Formula; System; Functional; Remark; Reaction energy per added molecule (from 0 to 0.7 per nm²) [eV]; Reaction energy per added molecule (from 0.7 to 1.3 per nm²) [eV]; Reaction energy per added molecule (from 1.3 to 2 per nm²) [eV]; Reaction energy per added molecule (from 2 to 2.7 per nm²) [eV]; Reaction energy per added molecule (from 2.7 to 3.4 per nm²) [eV]; Reaction energy per added molecule (from 3.4 to 4 per nm²) [eV]
bare copper(111); inhibitor layer of CF3COOH (bound by CF3COOH → C2O2F3* + ½ H2), simulation cell cross-section 1.48 nm²; r2SCAN+rVV10; this method missed its lab check on layers' densities and losses; -0.92; -1.02; -0.96; -1.03; -1.02; -1.14